{"formula": "orthorhombic AuSnSb", "sg": "Pmn2₁", "xc": "r2SCAN", "ρ [g/cm3]": 9.379, "nearest-neighbor distance averaged over all atoms [angstrom]": 2.737, "lattice parameter along the a axis [angstrom]": 4.255, "b-axis lattice constant [angstrom]": 5.380, "lattice parameter c [angstrom]": 6.766, "⟨dNN⟩ (Au site, 6-fold coordination) [angstrom]": 2.766}
{"formula": "hexagonal CsScTe₂", "sg": "P6₃/mmc", "xc": "r2SCAN", "ρ [g/cm3]": 4.969, "nearest-neighbor distance averaged over all atoms [angstrom]": 3.176, "lattice parameter along the a axis [angstrom]": 4.351, "lattice parameter c [angstrom]": 17.66, "⟨dNN⟩ (Cs site, 6-fold coordination) [angstrom]": 3.775}
{"formula": "monoclinic TiNiPt₃", "sg": "Cm", "xc": "r2SCAN", "ρ [g/cm3]": 16.02, "nearest-neighbor distance averaged over all atoms [angstrom]": 2.661, "lattice parameter along the a axis [angstrom]": 8.612, "b-axis lattice constant [angstrom]": 3.843, "lattice parameter c [angstrom]": 6.028, "angle β between the conventional lattice vectors a and c [degrees]": 134.0}
{"formula": "Li2ZnCl2Br2", "sg": "Cmmm", "xc": "r2SCAN", "ρ [g/cm3]": 3.508, "nearest-neighbor distance averaged over all atoms [angstrom]": 2.562, "lattice parameter along the a axis [angstrom]": 7.320, "b-axis lattice constant [angstrom]": 10.91, "lattice parameter c [angstrom]": 3.673, "⟨dNN⟩ (Zn site, 6-fold coordination) [angstrom]": 2.563}
{"formula": "Sn5Ge4Pb3", "sg": "Cm", "xc": "r2SCAN", "ρ [g/cm3]": 6.433, "nearest-neighbor distance averaged over all atoms [angstrom]": 2.684, "lattice parameter along the a axis [angstrom]": 16.62, "b-axis lattice constant [angstrom]": 4.500, "lattice parameter c [angstrom]": 10.80, "angle β between the conventional lattice vectors a and c [degrees]": 105.9}
{"formula": "orthorhombic In₄AlSb₅", "sg": "Imm2", "xc": "r2SCAN", "ρ [g/cm3]": 5.356, "nearest-neighbor distance averaged over all atoms [angstrom]": 2.771, "lattice parameter along the a axis [angstrom]": 4.582, "b-axis lattice constant [angstrom]": 22.90, "lattice parameter c [angstrom]": 6.471, "⟨dNN⟩ (Sb site, 4-fold coordination) [angstrom]": 2.805}
{"formula": "monoclinic In₃AlAsSb₃", "sg": "Cm", "xc": "r2SCAN", "ρ [g/cm3]": 5.279, "nearest-neighbor distance averaged over all atoms [angstrom]": 2.668, "lattice parameter along the a axis [angstrom]": 14.87, "b-axis lattice constant [angstrom]": 4.492, "lattice parameter c [angstrom]": 7.759, "angle β between the conventional lattice vectors a and c [degrees]": 99.86}
{"formula": "tetragonal Cd₃WN₄", "sg": "I4̄2m", "xc": "r2SCAN", "ρ [g/cm3]": 7.848, "nearest-neighbor distance averaged over all atoms [angstrom]": 2.016, "lattice parameter along the a axis [angstrom]": 4.999, "lattice parameter c [angstrom]": 9.772, "⟨dNN⟩ (Cd site, 4-fold coordination) [angstrom]": 2.255}
{"formula": "TaHfW4Mo2", "sg": "P-4m2", "xc": "r2SCAN", "ρ [g/cm3]": 16.20, "nearest-neighbor distance averaged over all atoms [angstrom]": 2.770, "lattice parameter along the a axis [angstrom]": 4.532, "lattice parameter c [angstrom]": 6.419, "⟨dNN⟩ (Hf site, 8-fold coordination) [angstrom]": 2.789}
{"formula": "rhombohedral Pt₂AgB", "sg": "R3m", "xc": "r2SCAN", "ρ [g/cm3]": 14.70, "nearest-neighbor distance averaged over all atoms [angstrom]": 2.328, "lattice parameter along the a axis [angstrom]": 3.121, "lattice parameter c [angstrom]": 20.45, "⟨dNN⟩ (Pt site, 3-fold coordination) [angstrom]": 2.148}
{"formula": "monoclinic ScBi₃Se₄Te₂", "sg": "Cm", "xc": "r2SCAN+D3(BJ)", "ρ [g/cm3]": 6.878, "nearest-neighbor distance averaged over all atoms [angstrom]": 2.826, "lattice parameter along the a axis [angstrom]": 20.01, "b-axis lattice constant [angstrom]": 4.127, "lattice parameter c [angstrom]": 7.313, "angle β between the conventional lattice vectors a and c [degrees]": 96.27}
{"formula": "tetragonal Sn₅Ge₄Si", "sg": "I4̄", "xc": "r2SCAN", "ρ [g/cm3]": 5.322, "nearest-neighbor distance averaged over all atoms [angstrom]": 2.631, "lattice parameter along the a axis [angstrom]": 9.655, "lattice parameter c [angstrom]": 6.106, "mean Ge–neighbor distance (4 nearest neighbors) [angstrom]": 2.652, "mean Sn–neighbor distance (4 nearest neighbors) [angstrom]": 2.644}
{"formula": "cubic In₃Pb", "sg": "Pm3̄m", "xc": "r2SCAN", "ρ [g/cm3]": 8.183, "nearest-neighbor distance averaged over all atoms [angstrom]": 3.408, "lattice parameter along the a axis [angstrom]": 4.819, "⟨dNN⟩ (Pb site, 12-fold coordination) [angstrom]": 3.408}
{"formula": "KRb3Sr4Bi4", "sg": "I4mm", "xc": "HSE06", "ρ [g/cm3]": 4.292, "nearest-neighbor distance averaged over all atoms [angstrom]": 3.480, "lattice parameter along the a axis [angstrom]": 8.104, "lattice parameter c [angstrom]": 17.46, "mean nearest-neighbour distance of Rb [angstrom]": 3.693, "mean nearest-neighbour distance of K [angstrom]": 3.636}
{"formula": "tetragonal CuNi₂Co₃", "sg": "P4/mmm", "xc": "r2SCAN", "ρ [g/cm3]": 9.141, "nearest-neighbor distance averaged over all atoms [angstrom]": 2.432, "lattice parameter along the a axis [angstrom]": 2.432, "lattice parameter c [angstrom]": 10.98, "⟨dNN⟩ (Cu site, 12-fold coordination) [angstrom]": 2.518}
{"formula": "rhombohedral CaGeIn₄O₈", "sg": "R3m", "xc": "r2SCAN", "ρ [g/cm3]": 5.991, "nearest-neighbor distance averaged over all atoms [angstrom]": 2.050, "lattice parameter along the a axis [angstrom]": 6.669, "lattice parameter c [angstrom]": 15.11, "⟨dNN⟩ (O site, 4-fold coordination) [angstrom]": 2.223}
{"formula": "rhombohedral InScO₃", "sg": "R32", "xc": "r2SCAN", "ρ [g/cm3]": 5.636, "nearest-neighbor distance averaged over all atoms [angstrom]": 2.097, "lattice parameter along the a axis [angstrom]": 5.410, "lattice parameter c [angstrom]": 14.49, "⟨dNN⟩ (Sc site, 6-fold coordination) [angstrom]": 2.134}
{"formula": "orthorhombic CsMgAuS₂", "sg": "Cmme", "xc": "r2SCAN", "ρ [g/cm3]": 5.068, "nearest-neighbor distance averaged over all atoms [angstrom]": 2.604, "lattice parameter along the a axis [angstrom]": 6.409, "b-axis lattice constant [angstrom]": 14.21, "lattice parameter c [angstrom]": 6.022, "⟨dNN⟩ (S site, 3-fold coordination) [angstrom]": 2.432}
{"formula": "HfZrAu4Cu2Zn4", "sg": "C2/m", "xc": "r2SCAN", "ρ [g/cm3]": 12.29, "nearest-neighbor distance averaged over all atoms [angstrom]": 2.635, "lattice parameter along the a axis [angstrom]": 13.99, "b-axis lattice constant [angstrom]": 4.377, "lattice parameter c [angstrom]": 7.589, "angle β between the conventional lattice vectors a and c [degrees]": 122.7}
{"formula": "monoclinic LuAlTa₂O₈", "sg": "P2/m", "xc": "r2SCAN", "ρ [g/cm3]": 8.336, "nearest-neighbor distance averaged over all atoms [angstrom]": 1.966, "lattice parameter along the a axis [angstrom]": 4.667, "b-axis lattice constant [angstrom]": 3.101, "lattice parameter c [angstrom]": 9.523, "angle β between the conventional lattice vectors a and c [degrees]": 90.80}
{"formula": "tetragonal AgFeSb", "sg": "P4/nmm", "xc": "r2SCAN", "ρ [g/cm3]": 8.466, "nearest-neighbor distance averaged over all atoms [angstrom]": 2.781, "lattice parameter along the a axis [angstrom]": 4.098, "lattice parameter c [angstrom]": 6.667, "⟨dNN⟩ (Ag site, 9-fold coordination) [angstrom]": 2.863}
{"formula": "trigonal Ba₃As₆N₈O₆", "sg": "P3̄", "xc": "HSE06", "ρ [g/cm3]": 5.162, "nearest-neighbor distance averaged over all atoms [angstrom]": 1.861, "lattice parameter along the a axis [angstrom]": 7.778, "lattice parameter c [angstrom]": 6.567, "mean As–neighbor distance (4 nearest neighbors) [angstrom]": 1.756}
{"formula": "Zn2AuCu", "sg": "P4/mmm", "xc": "r2SCAN", "ρ [g/cm3]": 11.56, "nearest-neighbor distance averaged over all atoms [angstrom]": 2.600, "lattice parameter along the a axis [angstrom]": 3.102, "lattice parameter c [angstrom]": 5.843, "⟨dNN⟩ (Zn site, 12-fold coordination) [angstrom]": 2.755}
{"formula": "CSi11", "sg": "P3m1", "xc": "r2SCAN", "ρ [g/cm3]": 2.399, "nearest-neighbor distance averaged over all atoms [angstrom]": 2.238, "lattice parameter along the a axis [angstrom]": 3.718, "lattice parameter c [angstrom]": 18.56, "⟨dNN⟩ (C site, 4-fold coordination) [angstrom]": 2.148}
{"formula": "Cd2Zn3Te5", "sg": "I-4m2", "xc": "r2SCAN", "ρ [g/cm3]": 5.650, "nearest-neighbor distance averaged over all atoms [angstrom]": 2.695, "lattice parameter along the a axis [angstrom]": 4.433, "lattice parameter c [angstrom]": 31.68, "⟨dNN⟩ (Cd site, 4-fold coordination) [angstrom]": 2.817}
{"formula": "rhombohedral CsSbTe₂", "sg": "R3m", "xc": "r2SCAN", "ρ [g/cm3]": 5.300, "nearest-neighbor distance averaged over all atoms [angstrom]": 3.292, "lattice parameter along the a axis [angstrom]": 4.533, "lattice parameter c [angstrom]": 26.93, "⟨dNN⟩ (Cs site, 6-fold coordination) [angstrom]": 3.831}
{"formula": "rhombohedral In₄PSb₃", "sg": "R3m", "xc": "r2SCAN", "ρ [g/cm3]": 5.420, "nearest-neighbor distance averaged over all atoms [angstrom]": 2.729, "lattice parameter along the a axis [angstrom]": 4.523, "lattice parameter c [angstrom]": 44.38, "⟨dNN⟩ (In site, 4-fold coordination) [angstrom]": 2.773}
{"formula": "hexagonal NaZnP", "sg": "P6₃/mmc", "xc": "PBEsol", "ρ [g/cm3]": 3.356, "nearest-neighbor distance averaged over all atoms [angstrom]": 2.586, "lattice parameter along the a axis [angstrom]": 3.995, "lattice parameter c [angstrom]": 8.544, "⟨dNN⟩ (P site, 10-fold coordination) [angstrom]": 2.978}
{"formula": "monoclinic Ag₂In₂Zr₂TeSe₅", "sg": "Pm", "xc": "r2SCAN", "ρ [g/cm3]": 5.976, "nearest-neighbor distance averaged over all atoms [angstrom]": 2.769, "lattice parameter along the a axis [angstrom]": 8.776, "b-axis lattice constant [angstrom]": 3.997, "lattice parameter c [angstrom]": 9.517, "angle β between the conventional lattice vectors a and c [degrees]": 106.8}
{"formula": "MgCN2", "sg": "Pnma", "xc": "r2SCAN", "ρ [g/cm3]": 2.528, "nearest-neighbor distance averaged over all atoms [angstrom]": 1.462, "lattice parameter along the a axis [angstrom]": 10.82, "b-axis lattice constant [angstrom]": 3.261, "lattice parameter c [angstrom]": 4.791, "smallest separation between any magnesium atom and another atom [angstrom]": 2.180}
{"formula": "Sn3MgO4", "sg": "Amm2", "xc": "r2SCAN+rVV10", "ρ [g/cm3]": 5.398, "nearest-neighbor distance averaged over all atoms [angstrom]": 2.090, "lattice parameter along the a axis [angstrom]": 3.830, "b-axis lattice constant [angstrom]": 7.488, "lattice parameter c [angstrom]": 9.535, "⟨dNN⟩ (Mg site, 4-fold coordination) [angstrom]": 1.998}
{"formula": "tetragonal V₆WPt", "sg": "I4/mmm", "xc": "r2SCAN", "ρ [g/cm3]": 10.42, "nearest-neighbor distance averaged over all atoms [angstrom]": 2.580, "lattice parameter along the a axis [angstrom]": 4.243, "lattice parameter c [angstrom]": 12.12, "mean radius of the first coordination shell around the vanadium site [angstrom]": 2.678}